Simulation summary

PtSO4 (Im-3m, no. 229) | r²SCAN | shear modulus: 13 GPa | Young's modulus E: 36 GPa
Ba7Ca8SnO16 (Pmn21) | r2SCAN0 | average volume per atom: 17.5 Å³ per atom
Pt4Ir2Rh2P3 (I41md, no. 109) | r²SCAN | average volume per atom: 14.6 Å³ per atom
TcHg10MgSe4S8 (P1, no. 1), (010) facet | r2SCAN+rVV10 | surface energy per unit area: 0.31 J/m²
Zn3Cu16Zr5 (P-43m, no. 215) | r²SCAN | average formation energy E_f for a vacancy set: 0.93 eV
Tl2WO6 (P42/mnm) | r²SCAN | calculated smallest valence-to-conduction band separation at the same k-point: 1.21 eV
Zn3K14As6O (R-3, no. 148) | r2SCAN+rVV10 | B0: 17 GPa
Ti11NiO24 (C222, no. 21) | r2SCAN+U | average volume per atom: 11.3 Å³ per atom
Ti9Al2Ni4O25 (P21, no. 4) | r2SCAN+U | shear modulus: 78 GPa | Young's modulus E: 206 GPa
Ta2ZrMgO8 (C2/c, no. 15) | r²SCAN | ΔHf: -3.29 eV per atom
Ga3MnO6 (P-1, no. 2), (001) facet | r²SCAN | surface energy per unit area: 0.59 J/m²
NdTaO4 (I222) | r2SCAN, quasi-harmonic to first order | average linear CTE at room temperature (r2SCAN): 9.5 10⁻⁶/K | average linear thermal expansion coefficient from 300 to 1000 K calculated with r2SCAN: 10.5 10⁻⁶/K | r2SCAN-calculated mean Grüneisen constant at room temperature: 1.51 | αV BT (300 K, r²SCAN): 3.37 MPa/K [experimental value: NdTaO4 (fergusonite, C2/c): linear thermal expansion coefficient 9.87 10⁻⁶/K (dilatometry)]